Relaxed structures from a DFT study of Si on Hf's site near the interface of HfO2 on Si(001)

They can include metastable forms and reference structures, such as a clean host or a free molecule. Learned potentials proposed many of the starting structures, and made any amorphous part.

A periodic cell (H4Hf38O90Si105), relaxed in r2SCAN:
237
Lattice="10.8885 0 0 0 10.8885 0 -0.3885 -0.5417 31.6355" pbc="T T T"
O 1.34 9.349 0.152
O 1.201 4.158 0.251
Si 7.647 8.386 0.379
Si 0.161 10.47 0.393
Si 5.369 10.715 0.418
Si 2.403 3.071 0.531
Si 10.863 5.186 0.621
Si 7.444 3.175 0.725
Si 5.831 4.974 0.704
Si 2.398 8.214 0.682
Si 1.233 1.311 1.668
Si 9.331 9.474 1.696
Si 6.54 1.334 1.84
Si 9.308 4.023 1.91
Si 3.978 4.102 1.914
Si 6.698 6.793 1.884
Si 3.936 9.498 1.868
Si 1.135 6.74 1.953
Si 8.017 -0.023 3.113
Si 10.727 2.6 3.14
Si 2.555 0.012 3.167
Si 5.287 8.12 3.224
Si 10.632 8.144 3.2
Si 5.22 2.657 3.278
Si 2.584 5.437 3.261
Si 8.054 5.466 3.286
Si 9.359 1.298 4.544
Si 1.195 4.009 4.529
Si 1.163 9.517 4.519
Si 6.67 9.508 4.531
Si 3.877 1.31 4.624
Si 6.632 4.059 4.572
Si 3.913 6.797 4.618
Si 9.386 6.795 4.654
Si 5.293 -0.048 5.922
Si 10.705 -0.045 5.928
Si 8.007 2.682 5.91
Si 10.762 5.39 5.932
Si 2.524 8.161 5.922
Si 2.529 2.687 5.956
Si 5.271 5.41 5.954
Si 7.992 8.158 5.951
Si 1.169 1.322 7.299
Si 6.643 1.322 7.296
Si 3.905 4.046 7.32
Si 9.373 4.041 7.276
Si 1.208 6.766 7.312
Si 6.636 6.785 7.299
Si 3.914 9.492 7.281
Si 9.358 9.494 7.324
Si 2.554 -0.035 8.634
Si 8.017 5.414 8.626
Si 7.994 -0.035 8.684
Si 5.279 2.677 8.671
Si 10.715 2.691 8.66
Si 2.561 5.412 8.697
Si 5.259 8.128 8.655
Si 10.717 8.117 8.676
Si 3.89 1.311 10.024
Si 9.366 1.338 10.03
Si 1.181 4.038 10.049
Si 6.666 4.067 9.996
Si 9.357 6.742 10.037
Si 1.218 9.49 10.009
Si 6.606 9.483 10.036
Si 3.941 6.768 10.052
Si -0.134 -0.023 11.361
Si 5.236 -0.042 11.401
Si 2.543 2.667 11.409
Si 8.023 2.731 11.373
Si 5.315 5.391 11.395
Si 10.718 5.395 11.429
Si 2.571 8.138 11.389
Si 7.951 8.078 11.376
Si 9.355 9.475 12.62
Si 6.594 1.409 12.668
Si 3.947 4.02 12.734
Si 1.241 6.758 12.747
Si 1.186 1.318 12.811
Si 9.363 4.041 12.829
Si 6.64 6.718 12.831
Si 3.896 9.475 12.811
Si 7.986 0.011 13.864
Si 10.691 8.129 13.997
Si 2.646 5.389 14.101
Si 2.547 -0.03 14.194
Si -0.139 2.699 14.213
Si 5.287 2.704 14.158
Si 7.999 5.356 14.247
Si 5.24 8.074 14.17
Si 6.697 9.561 15.238
Si 9.222 1.29 15.37
Si 1.131 9.431 15.442
Si 1.322 4.07 15.539
Si 9.492 6.728 15.464
Si 3.97 1.299 15.556
Si 3.921 6.704 15.63
Si 6.586 4.035 15.665
Si 8.181 8.324 16.497
Si 2.014 7.636 16.648
Si 10.35 10.583 16.623
Si 5.515 -0.019 16.787
Si 7.647 2.288 16.839
Si 0.409 5.865 16.755
Si 2.917 2.929 16.914
Si 5.103 5.228 17.155
O 9.262 9.419 17.272
O 6.553 1.142 17.37
O 4.013 4.002 17.613
O 7.159 7.707 17.55
O 4.829 9.892 17.946
H 8.376 2.814 18.009
O 10.589 0.38 18.1
H 2.208 8.05 18.056
O 2.359 2.216 18.282
O 0.224 5.437 18.3
O 5.619 5.888 18.549
Hf 6.009 8.1 19.098
O 7.203 9.842 19.148
O 8.416 5.462 19.153
Hf 9.129 10.199 19.365
Hf 0.99 1.357 19.484
O 3.924 7.875 19.598
O 1.663 10.225 19.585
Hf 3.649 9.97 19.72
O 10.571 2.804 19.78
O 6.062 3.138 19.834
O 8.271 1.071 19.859
Hf 10.085 4.781 19.883
O 4.494 0.989 19.961
Hf 4.093 3.144 20.199
Hf 6.943 4.89 20.358
O 9.508 8.514 20.395
O 2.548 4.512 20.475
Hf 6.427 0.516 20.604
O 7.061 7.324 20.617
O 10.51 0.255 20.825
O 5.406 9.549 20.75
O 4.878 5.103 21.021
O 2.148 1.907 21.077
O 8.605 3.836 21.053
Hf 3.35 6.546 21.078
Hf 9.209 2.001 21.449
O 0.309 5.273 21.529
O 1.503 7.662 21.513
Si 8.298 8.023 21.481
Hf 0.926 9.632 21.571
O 7.798 9.77 21.736
O 2.966 10.052 21.686
O 7.271 1.716 22.088
O 9.087 6.662 22.147
O 4.193 2.863 22.214
Hf 1.675 3.822 22.234
O 4.51 7.531 22.312
O 6.912 5.079 22.471
O -0.121 2.798 22.551
O 5.257 0.353 22.651
Hf 3.262 0.899 22.735
Hf 5.621 9.066 22.835
O 3.046 5.411 22.905
Hf 0.148 6.806 22.897
O 10.315 8.853 22.956
Hf 5.068 4.577 23.186
O 7.45 8.026 23.175
O 1.167 -0.167 23.284
O 9.285 0.824 23.409
O 2.141 2.32 23.693
Hf 8.686 9.839 23.744
Hf 6.7 1.477 24.009
O 0.857 5.082 24.016
Hf 7.842 6.059 23.975
Hf 0.308 1.535 24.093
O 6.104 3.297 24.323
O 1.67 7.752 24.291
O 6.745 10.329 24.397
O 3.317 -0.258 24.505
O 5.775 6.026 24.525
O 9.889 6.666 24.719
O 4.942 8.612 24.775
Hf 2.606 6.001 24.905
O 3.712 4.274 25.093
O 8.547 4.453 25.155
Hf 1.669 9.584 25.258
O 5.069 1.386 25.53
O 0.311 2.899 25.553
O 7.932 1.496 25.721
Hf 10.512 4.819 25.713
O 8.943 9.656 25.697
O 0.738 0.408 25.809
O 7.655 7.124 25.79
Hf 4.761 10.317 25.926
Hf 5.676 7.27 26.114
Hf 4.327 3.009 26.432
O 1.393 5.681 26.5
O 3.649 6.848 26.462
Hf 9.426 7.784 26.536
O 0.383 8.676 26.727
Hf 7.763 3.288 26.752
O 3.057 9.513 26.799
O 5.912 4.189 26.873
O 6.247 9.234 27.028
Hf 8.003 -0.11 27.285
O 9.732 3.366 27.306
Hf 0.459 1.832 27.369
O 2.482 2.715 27.369
O 9.873 5.989 27.44
O 4.492 0.361 27.929
O 9.811 0.495 27.865
O 7.091 1.719 27.989
Hf 2.306 6.681 28.078
O 6.129 6.747 28.102
O 8.897 8.882 28.183
O 1.426 0.231 28.559
O 7.815 4.341 28.695
O 3.649 5.304 28.662
Hf -0.066 9.722 28.684
O 4.732 2.969 28.766
Hf 3.133 9.949 28.829
Hf 5.85 4.892 28.861
Hf 10.028 4.624 28.973
O 1.662 8.477 29
O 0.484 2.994 29.085
O 1.159 5.388 29.134
O 6.953 -0.419 29.176
Hf 2.46 3.655 29.17
O 4.425 8.49 29.233
Hf 6.406 8.5 29.175
Hf 5.65 1.194 29.273
O 7.513 7.369 30.486
O 10.205 10.216 30.507
O 4.438 -0.013 30.64
O 2.763 2.431 30.723
O 5.373 4.872 30.781
H 7.256 2.29 30.876
O 9.763 5.099 30.881
H 2.659 6.993 31.159
O 6.104 9.03 31.563

A periodic cell (H4Hf38O90Si105), relaxed in r2SCAN:
237
Lattice="10.8885 0 0 0 10.8885 0 -0.3885 -0.5417 31.6355" pbc="T T T"
O 1.344 9.408 0.163
O 1.196 4.196 0.258
Si 7.695 8.465 0.374
Si 0.148 10.507 0.398
Si 5.449 10.826 0.426
Si 2.394 3.099 0.513
Si 10.852 5.218 0.616
Si 7.47 3.213 0.747
Si 5.842 5 0.739
Si 2.412 8.269 0.661
Si 1.231 1.347 1.661
Si 9.354 9.508 1.733
Si 3.975 9.557 1.82
Si 6.585 1.388 1.895
Si 3.98 4.112 1.909
Si 9.319 4.06 1.93
Si 1.147 6.78 1.925
Si 6.72 6.848 1.866
Si 2.573 0.04 3.138
Si 8.04 0.006 3.143
Si 10.735 2.629 3.143
Si 2.586 5.462 3.237
Si 5.296 8.164 3.197
Si 10.656 8.165 3.204
Si 5.225 2.69 3.292
Si 8.061 5.513 3.281
Si 1.205 4.036 4.52
Si 1.188 9.544 4.501
Si 6.676 9.528 4.531
Si 3.883 1.329 4.616
Si 9.381 1.327 4.553
Si 6.641 4.098 4.564
Si 3.922 6.826 4.582
Si 9.4 6.82 4.653
Si 5.294 -0.033 5.914
Si 10.725 -0.027 5.915
Si 2.534 2.705 5.943
Si 8.011 2.707 5.897
Si 5.269 5.439 5.931
Si 10.766 5.405 5.924
Si 2.536 8.177 5.899
Si 7.998 8.173 5.946
Si 1.18 1.334 7.286
Si 6.65 1.339 7.277
Si 3.913 4.065 7.295
Si 9.377 4.052 7.265
Si 1.218 6.782 7.29
Si 6.637 6.791 7.284
Si 3.92 9.499 7.266
Si 9.37 9.513 7.303
Si 2.555 -0.034 8.615
Si 5.28 2.689 8.643
Si 10.716 2.692 8.642
Si 8.004 5.407 8.61
Si 5.266 8.135 8.636
Si 10.721 8.129 8.648
Si 8.002 -0.022 8.661
Si 2.565 5.421 8.671
Si 3.897 1.313 9.987
Si 9.372 1.338 10.018
Si 1.183 4.041 10.015
Si 6.667 4.046 9.992
Si 3.948 6.769 10.026
Si 9.343 6.755 9.988
Si 1.214 9.493 9.993
Si 6.616 9.491 10.006
Si 7.955 8.085 11.348
Si 5.246 -0.036 11.362
Si 10.747 -0.03 11.355
Si 2.539 2.652 11.363
Si 8.017 2.696 11.378
Si 5.313 5.382 11.368
Si 10.688 5.398 11.357
Si 2.575 8.137 11.357
Si 9.347 9.465 12.623
Si 6.609 1.343 12.694
Si 3.948 3.986 12.682
Si 1.207 6.744 12.661
Si 1.191 1.314 12.784
Si 9.359 4.052 12.779
Si 6.643 6.719 12.788
Si 3.906 9.493 12.759
Si 7.974 -0.073 13.95
Si 2.565 5.335 13.972
Si -0.17 8.126 13.961
Si 5.293 2.685 14.123
Si 5.221 8.066 14.103
Si 2.569 -0.031 14.163
Si -0.155 2.708 14.151
Si 7.996 5.358 14.206
Si 9.223 1.336 15.345
Si 3.804 6.69 15.41
Si 9.528 6.706 15.414
Si 1.155 9.432 15.41
Si 6.652 9.441 15.351
Si 3.982 1.297 15.537
Si 1.307 4.038 15.486
Si 6.567 4.049 15.614
Si 8.302 8.296 16.543
Si 10.422 -0.22 16.559
Si 2.01 7.615 16.611
Si 0.426 5.821 16.734
Si 5.515 -0.005 16.804
Si 7.641 2.325 16.825
Si 2.914 2.928 16.877
Si 4.977 5.31 16.91
O 9.29 9.526 17.156
O 6.583 1.141 17.343
O 3.963 4.086 17.473
H 8.367 2.85 18.004
O 7.755 7.611 17.953
H 2.35 7.981 18.002
O 4.846 9.901 17.986
O -0.22 0.393 18.068
O 5.454 6.297 18.1
O 2.373 2.169 18.225
O 0.222 5.332 18.269
Hf 5.802 8.17 19.017
O 7.262 9.784 19.191
Hf 9.207 10.25 19.278
O 8.689 5.665 19.368
Hf 1.134 1.293 19.523
Si 8.418 7.243 19.453
O 3.862 7.907 19.649
O 1.731 10.178 19.619
O 6.137 3.381 19.749
O -0.234 2.656 19.812
O 9.571 8.288 19.805
O 8.286 1.033 19.922
Hf 3.705 10.067 19.86
Hf 10.332 4.595 19.959
O 4.651 1.003 20.071
O 7.023 7.144 20.329
Hf 4.266 3.129 20.405
O 2.683 4.402 20.53
Hf 7.041 4.878 20.679
O 5.441 9.437 20.74
O 10.517 0.091 20.781
Hf 6.539 0.373 20.796
O 8.716 3.762 20.945
O 2.246 1.83 21.132
Hf 3.347 6.496 21.146
O 4.979 5.078 21.177
Hf 9.24 1.894 21.529
O 0.501 5.202 21.472
O 1.571 7.593 21.53
Hf 1.05 9.57 21.615
O 3.062 10.044 21.776
O 7.523 10.034 22.052
O 7.269 1.832 22.174
Hf 1.751 3.73 22.348
O 4.557 7.475 22.289
O 4.326 2.774 22.396
O 9.127 6.255 22.367
O -0.088 2.753 22.545
O 6.96 4.798 22.675
O 10.374 8.73 22.721
O 5.319 0.199 22.836
Hf 0.073 6.697 22.902
Hf 5.691 8.935 22.886
Hf 3.324 0.814 22.998
O 3.082 5.36 22.96
O 1.158 -0.21 23.298
O 9.369 0.68 23.312
Hf 5.067 4.527 23.424
O 7.403 8.068 23.514
Hf 8.801 9.596 23.537
O 2.119 2.258 23.76
O 0.844 5.019 24.019
Hf 7.884 6.104 23.987
Hf 0.247 1.457 24.144
Hf 6.681 1.489 24.116
O 1.637 7.712 24.335
O 5.711 6.073 24.515
O 3.225 10.41 24.561
O 6.171 3.292 24.74
O 9.926 6.723 24.791
O 5.009 8.638 24.811
Hf 2.585 5.983 24.958
O 6.683 -0.264 25.113
O 3.702 4.24 25.133
O 8.571 4.508 25.14
O 4.681 1.407 25.215
Hf 1.595 9.481 25.377
O 8.99 9.561 25.534
O 8.2 1.675 25.564
O 0.278 2.872 25.555
Hf 10.493 4.788 25.745
O 0.715 0.368 25.826
Hf 4.734 10.356 25.932
O 7.617 6.965 25.951
Hf 5.649 7.25 26.204
Hf 4.387 2.97 26.483
O 1.358 5.659 26.516
O 3.612 6.823 26.499
Hf 7.648 3.395 26.628
Hf 9.357 7.742 26.571
O 0.336 8.627 26.846
Hf 7.874 -0.094 26.928
O 5.8 4.42 26.912
O 3.011 9.402 26.861
O 6.156 9.178 27.102
O 9.65 3.377 27.285
O 6.599 1.737 27.422
Hf 0.367 1.833 27.373
O 2.464 2.76 27.359
O 9.846 5.968 27.475
O 9.693 0.503 27.754
O 4.313 0.437 27.87
Hf 2.194 6.689 28.113
O 8.765 8.92 28.125
O 6.057 6.841 28.238
O 1.31 0.245 28.555
O 7.728 4.277 28.687
Hf -0.221 9.782 28.664
O 4.679 3.05 28.776
O 3.562 5.388 28.772
Hf 3.023 9.93 28.807
Hf 5.795 4.964 28.897
O 6.972 -0.214 29
Hf 9.942 4.59 28.975
O 0.418 2.989 29.074
Hf 2.412 3.678 29.148
O 1.068 5.382 29.142
O 1.604 8.481 29.062
Hf 5.567 1.23 29.153
Hf 6.462 8.647 29.174
O 4.482 8.73 29.373
O 7.59 7.483 30.485
O 10.131 10.225 30.526
O 4.572 0.2 30.705
O 2.71 2.438 30.695
O 5.351 4.894 30.828
H 7.283 2.315 30.909
O 9.701 5.086 30.894
H 2.655 7.039 31.138
O 6.209 9.166 31.575

A periodic cell (H4Hf38O90Si105), relaxed in r2SCAN:
237
Lattice="10.8885 0 0 0 10.8885 0 -0.3885 -0.5417 31.6355" pbc="T T T"
O 1.306 4.275 0.077
O 1.382 9.445 0.117
Si 7.682 8.412 0.355
Si 0.135 10.486 0.37
Si 2.373 3.035 0.547
Si 5.502 10.81 0.538
Si 10.877 5.209 0.567
Si 2.429 8.291 0.634
Si 7.497 3.194 0.73
Si 5.854 4.988 0.701
Si 1.177 1.332 1.685
Si 9.359 9.472 1.709
Si 3.976 9.55 1.848
Si 6.654 1.386 1.949
Si 9.364 4.034 1.909
Si 3.996 4.085 1.876
Si 1.167 6.778 1.885
Si 6.73 6.813 1.867
Si 2.567 0.04 3.144
Si 8.091 -0.013 3.16
Si 10.73 2.619 3.176
Si 2.606 5.454 3.203
Si 5.311 8.148 3.199
Si 10.673 8.149 3.185
Si 5.248 2.69 3.292
Si 8.097 5.496 3.262
Si 1.225 4.043 4.508
Si 1.19 9.538 4.499
Si 6.692 9.525 4.522
Si 3.891 1.337 4.608
Si 9.398 1.311 4.586
Si 6.664 4.1 4.557
Si 3.935 6.814 4.574
Si 9.414 6.817 4.643
Si 5.308 -0.026 5.898
Si 10.748 -0.033 5.935
Si 2.55 2.718 5.937
Si 8.02 2.707 5.9
Si 5.294 5.443 5.926
Si 10.786 5.41 5.913
Si 2.549 8.175 5.888
Si 8.013 8.18 5.937
Si 3.932 9.512 7.248
Si 1.2 1.348 7.286
Si 6.654 1.346 7.272
Si 3.93 4.077 7.291
Si 9.395 4.062 7.251
Si 1.229 6.79 7.283
Si 6.65 6.811 7.278
Si 9.377 9.516 7.309
Si 2.578 -0.017 8.607
Si 5.295 2.705 8.639
Si 10.729 2.708 8.635
Si 8.038 5.439 8.59
Si 10.735 8.135 8.647
Si 5.27 8.156 8.627
Si 8.006 -0.008 8.658
Si 2.58 5.438 8.665
Si 3.912 1.334 9.985
Si 9.376 1.361 10.007
Si 1.195 4.062 10.007
Si 6.688 4.093 9.951
Si 3.94 6.808 10.024
Si 9.369 6.768 10.004
Si 1.225 9.513 9.974
Si 6.62 9.505 10.001
Si -0.132 -0.017 11.33
Si 8.033 2.762 11.34
Si 5.344 5.436 11.326
Si 7.969 8.11 11.343
Si 5.249 -0.023 11.359
Si 2.553 2.684 11.354
Si 10.728 5.416 11.382
Si 2.554 8.166 11.373
Si 6.618 1.412 12.618
Si 3.973 4.061 12.624
Si 9.363 9.489 12.617
Si 1.207 6.78 12.727
Si 1.196 1.327 12.751
Si 9.379 4.078 12.788
Si 6.653 6.754 12.783
Si 3.893 9.515 12.767
Si 8.003 0.037 13.858
Si 5.283 2.734 14.035
Si 2.675 5.413 13.992
Si 10.645 8.123 14.034
Si -0.124 2.708 14.137
Si 5.245 8.117 14.102
Si 2.535 -0.007 14.163
Si 8.019 5.405 14.203
Si 6.648 9.621 15.209
Si 9.268 1.323 15.354
Si 1.349 4.087 15.395
Si 1.124 9.436 15.427
Si 3.946 1.407 15.453
Si 6.594 4.031 15.519
Si 3.914 6.743 15.519
Si 9.393 6.778 15.572
Si 0.444 5.837 16.632
Si 2.027 7.637 16.616
Si 8.054 8.443 16.596
Si 10.361 10.595 16.62
Si 5.462 0.131 16.686
Si 7.668 2.34 16.765
Si 2.935 3.017 16.862
Si 5.137 5.259 16.94
O 6.602 1.18 17.292
O 9.206 9.509 17.323
O 4.04 4.102 17.491
O 6.974 8.173 17.746
O 4.674 10.244 17.872
H 8.338 2.896 17.97
H 2.26 7.995 18.036
O -0.153 0.311 18.101
O 0.495 5.074 18.062
O 5.829 5.902 18.235
O 2.519 2.34 18.323
Hf 6.166 7.571 19.43
Hf 1.185 1.286 19.453
O 9.685 6.455 19.514
Hf 9.39 10.101 19.467
O 4.072 7.772 19.595
O 1.872 10.226 19.64
O -0.197 2.678 19.695
Hf 3.884 9.867 19.691
Hf 10.613 4.756 19.845
O 8.134 0.646 20.012
O 5.979 2.759 19.959
O 8.021 8.622 20.023
O 4.317 0.965 20.218
Hf 3.93 3.117 20.186
O 8.802 3.937 20.519
O 2.394 4.554 20.524
O 7.388 6.371 20.514
O 4.874 5.004 20.587
Si 8.918 7.352 20.6
O 10.309 8.7 20.587
O 5.74 9.647 20.559
O 10.621 0.327 20.733
Hf 6.261 0.826 20.927
Hf 6.868 4.367 20.851
O 2.176 2.031 21.08
Hf 3.485 6.448 21.162
Hf 9.365 2.007 21.253
Hf 1.153 9.549 21.528
O 1.738 7.559 21.64
O 0.286 5.303 21.671
O 3.259 9.881 21.759
O 7.429 2.236 22.041
O 4.938 7.434 22.03
O 9.186 7.125 22.226
O 4.2 2.96 22.266
Hf 1.692 3.855 22.386
O -0.208 2.855 22.515
O 7.33 10.381 22.509
O 5.263 0.517 22.812
Hf 3.23 0.913 22.768
O 6.737 4.803 22.759
Hf 5.546 9.127 22.829
O 1.238 0.11 22.94
O 3.194 5.352 23.015
Hf 0.28 6.832 23.029
O 9.336 0.669 23.232
O -0.038 8.938 23.29
O 7.22 8.085 23.414
Hf 8.843 9.352 23.388
O 2.083 2.358 23.707
Hf 5.016 4.135 23.801
Hf 7.306 1.242 23.95
Hf 7.617 6.162 24.038
Hf 0.209 1.507 24.057
O 0.863 5.065 24.08
O 3.131 -0.406 24.414
O 1.781 7.602 24.387
O 5.573 5.955 24.631
O 6.334 2.891 24.652
O 9.773 6.691 24.671
O 4.932 8.715 24.739
Hf 2.605 5.883 25.05
O 8.43 4.528 25.082
Hf 1.475 9.498 25.175
O 6.462 -0.003 25.279
O 3.62 4.135 25.327
O 8.743 9.511 25.335
O 0.225 2.9 25.532
O 4.23 1.539 25.562
O 8.423 1.574 25.607
O 0.593 0.372 25.701
Hf 10.359 4.784 25.722
Hf 4.554 -0.39 25.889
O 7.467 7.014 25.897
Hf 5.497 7.358 26.203
Hf 7.529 3.244 26.547
Hf 9.283 7.76 26.468
O 1.255 5.63 26.551
O 3.537 6.803 26.607
O 0.193 8.695 26.654
O 2.871 9.455 26.731
Hf 4.026 2.886 26.884
O 5.694 4.167 26.903
Hf 7.749 -0.162 26.982
O 6 9.183 27.114
O 9.529 3.422 27.214
Hf 0.167 1.819 27.331
O 9.705 5.993 27.401
O 6.786 1.621 27.587
O 2.132 2.733 27.64
O 9.592 0.435 27.764
O 4.24 0.436 27.965
O 8.69 8.886 28.019
Hf 2.072 6.559 28.16
O 5.872 6.785 28.199
O 1.18 0.205 28.489
Hf -0.33 9.727 28.627
O 7.62 4.305 28.685
Hf 2.86 9.897 28.659
O 3.336 5.123 28.789
O 4.771 2.932 28.919
Hf 5.682 4.876 28.867
O 1.453 8.413 28.927
Hf 9.666 4.62 28.955
O 6.923 -0.384 29.069
O 0.032 2.938 29.141
O 0.812 5.399 29.207
Hf 6.269 8.569 29.203
Hf 5.581 1.122 29.255
Hf 1.938 3.642 29.431
O 4.308 8.761 29.419
O 7.512 7.445 30.446
O 10.083 10.172 30.503
O 2.584 2.222 30.701
O 5.339 4.955 30.811
O 4.694 0.266 30.873
H 7.327 2.255 30.905
O 9.604 5.059 30.915
H 2.663 7.069 31.096
O 6.165 9.09 31.618

A periodic cell (H4Hf38O90Si105), relaxed in HSE06:
237
Lattice="10.8885 0 0 0 10.8885 0 -0.3885 -0.5417 31.6355" pbc="T T T"
O 6.587 9.641 0.047
O 1.329 4.285 0.109
O 1.421 9.449 0.16
Si 7.699 8.417 0.39
Si 0.164 10.481 0.379
Si 2.393 3.048 0.591
Si 0.011 5.225 0.583
Si 5.54 10.823 0.572
Si 5.861 4.996 0.73
Si 2.458 8.297 0.689
Si 7.507 3.211 0.786
Si 1.188 1.338 1.707
Si 9.383 9.477 1.729
Si 4.011 4.097 1.92
Si 9.383 4.057 1.933
Si 1.181 6.785 1.922
Si 6.739 6.822 1.893
Si 4.001 9.571 1.885
Si 6.669 1.398 1.996
Si 8.112 -0.011 3.187
Si 2.58 0.055 3.171
Si 10.742 2.63 3.195
Si 2.617 5.462 3.239
Si 5.327 8.159 3.228
Si 10.683 8.157 3.214
Si 5.258 2.699 3.33
Si 8.108 5.509 3.286
Si 1.234 4.048 4.536
Si 1.203 9.548 4.519
Si 3.897 1.347 4.64
Si 9.411 1.323 4.606
Si 6.677 4.112 4.579
Si 3.946 6.827 4.599
Si 6.708 9.531 4.551
Si 9.42 6.829 4.671
Si 5.317 -0.019 5.92
Si 8.028 2.715 5.917
Si 10.791 5.418 5.934
Si 5.302 5.453 5.944
Si 2.556 8.186 5.907
Si 10.76 -0.023 5.951
Si 2.557 2.726 5.968
Si 8.021 8.185 5.971
Si 1.204 1.353 7.309
Si 6.662 1.357 7.287
Si 3.94 4.091 7.309
Si 9.398 4.068 7.27
Si 1.235 6.801 7.298
Si 6.651 6.812 7.305
Si 3.936 9.518 7.266
Si 9.389 9.531 7.327
Si 2.58 -0.017 8.625
Si 8.033 5.432 8.612
Si 5.27 8.163 8.645
Si 8.015 0.006 8.671
Si 5.303 2.714 8.652
Si 10.729 2.713 8.652
Si 2.586 5.451 8.677
Si 10.743 8.147 8.66
Si 3.918 1.342 9.984
Si 9.378 1.372 10.031
Si 1.197 4.075 10.007
Si 6.692 4.082 9.987
Si 3.938 6.819 10.043
Si 9.362 6.78 9.999
Si 1.228 9.519 10
Si 6.625 9.518 10.003
Si 2.552 2.687 11.34
Si 5.343 5.444 11.337
Si 7.97 8.122 11.34
Si -0.136 -0.009 11.35
Si 5.259 -0.008 11.355
Si 8.033 2.745 11.391
Si 10.715 5.429 11.364
Si 2.555 8.173 11.402
Si 3.966 4.055 12.611
Si 9.352 9.493 12.63
Si 1.201 1.346 12.749
Si 6.621 1.373 12.675
Si 1.169 6.784 12.723
Si 9.388 4.104 12.794
Si 6.66 6.771 12.779
Si 3.916 9.543 12.765
Si 7.987 -0.03 13.94
Si 2.621 5.386 13.944
Si 5.282 2.749 14.034
Si 10.628 8.141 14.048
Si 2.554 0.018 14.147
Si -0.12 2.729 14.13
Si 5.253 8.133 14.095
Si 8.03 5.442 14.202
Si 9.271 1.349 15.331
Si 1.341 4.094 15.419
Si 3.841 6.758 15.393
Si 1.136 9.469 15.387
Si 6.651 9.531 15.351
Si 3.946 1.433 15.457
Si 6.596 4.073 15.491
Si 9.37 6.815 15.61
Si 10.427 -0.215 16.592
Si 0.425 5.868 16.616
Si 2.015 7.658 16.565
Si 5.477 0.163 16.672
Si 7.677 2.381 16.73
Si 5.094 5.361 16.799
Si 8.112 8.452 16.835
Si 2.966 3.059 16.881
O 6.609 1.226 17.244
O 9.315 9.576 17.268
O 4.067 4.187 17.425
H 8.34 2.936 17.936
O 4.732 10.258 17.869
O -0.063 0.411 18.033
O 5.77 6.26 17.958
H 2.324 8.004 17.967
O 0.398 5.154 18.069
O 2.599 2.394 18.366
O 7.51 8.365 18.359
Hf 1.176 1.273 19.417
Hf 5.997 7.528 19.514
Hf 9.431 9.851 19.473
O 3.974 7.775 19.557
O 2.032 10.357 19.629
O -0.171 2.687 19.745
O 9.63 6.48 19.715
Hf 3.941 9.887 19.671
Hf 10.549 4.739 19.832
O 0.054 8.79 19.844
O 5.997 2.661 19.954
O 8.192 0.572 20.066
Hf 3.958 3.059 20.182
O 4.358 0.913 20.314
O 4.959 4.977 20.403
O 8.762 3.889 20.463
O 2.516 4.516 20.548
O 7.241 6.295 20.497
O 5.843 9.572 20.474
O -0.242 0.263 20.722
Hf 6.335 0.764 20.936
Hf 6.853 4.207 20.913
Si 8.678 7.005 20.865
O 8.502 8.62 20.904
O 2.202 1.994 21.084
Hf 3.487 6.353 21.131
Hf 9.399 1.921 21.227
Hf 1.196 9.406 21.387
O 0.394 5.176 21.612
O 1.787 7.434 21.613
O 5.073 7.395 21.813
O 3.318 9.767 21.758
O 7.444 2.231 22.04
O 4.213 2.994 22.268
O 9.073 6.415 22.331
Hf 1.753 3.757 22.379
O -0.147 2.768 22.515
O 7.246 10.421 22.547
Hf 3.245 0.797 22.702
O 10.581 8.673 22.687
O 5.243 0.51 22.826
O 6.694 4.769 22.78
Hf 5.558 9.062 22.806
O 3.273 5.382 22.999
Hf 0.253 6.706 22.952
O 1.219 -0.188 23.105
O 9.332 0.655 23.189
O 7.286 8.046 23.337
Hf 8.81 9.405 23.255
O 2.115 2.219 23.682
Hf 5.025 4.124 23.843
Hf 7.319 1.255 23.977
Hf 7.683 6.103 24.034
Hf 0.246 1.426 24.051
O 0.944 5.016 24.053
O 1.678 7.672 24.326
O 3.259 -0.334 24.465
O 5.606 5.95 24.635
O 6.365 2.882 24.68
O 9.877 6.644 24.684
O 4.99 8.695 24.71
Hf 2.625 5.968 24.987
O 8.482 4.5 25.089
O 8.869 9.484 25.246
Hf 1.618 9.555 25.219
O 6.54 -0.016 25.314
O 3.596 4.194 25.322
O 0.254 2.853 25.511
O 8.479 1.568 25.595
O 0.673 0.371 25.747
Hf 10.419 4.759 25.716
O 4.331 1.587 25.794
Hf 4.651 -0.362 25.949
O 7.538 7.034 25.861
Hf 5.571 7.336 26.195
Hf 9.382 7.774 26.397
O 1.306 5.649 26.507
Hf 7.581 3.222 26.566
O 3.565 6.84 26.561
O 0.283 8.708 26.658
O 2.967 9.473 26.753
Hf 4.009 3.036 26.942
O 5.76 4.19 26.912
Hf 7.847 -0.19 26.996
O 6.053 9.151 27.116
O 9.591 3.422 27.216
Hf 0.22 1.811 27.338
O 9.764 5.989 27.382
O 6.94 1.593 27.646
O 2.136 2.71 27.696
O 9.672 0.416 27.772
O 8.777 8.885 27.967
O 4.363 0.314 28.056
Hf 2.131 6.532 28.123
O 5.912 6.756 28.194
O 1.252 0.17 28.523
Hf -0.254 9.696 28.622
O 7.679 4.294 28.705
O 3.378 5.036 28.691
Hf 2.93 9.872 28.704
O 4.868 2.903 28.905
Hf 9.714 4.636 28.949
Hf 5.754 4.854 28.896
O 1.527 8.368 28.919
O 6.993 -0.438 29.079
O 0.048 2.94 29.167
O 0.871 5.397 29.201
Hf 6.289 8.541 29.207
Hf 5.686 1.096 29.269
Hf 1.932 3.631 29.476
O 4.344 8.691 29.47
O 7.509 7.44 30.482
O 10.137 10.134 30.505
O 2.617 2.241 30.754
O 5.334 4.93 30.83
O 4.769 0.264 30.894
O 9.662 5.08 30.915
H 7.351 2.264 30.968
H 2.699 7.064 31.164
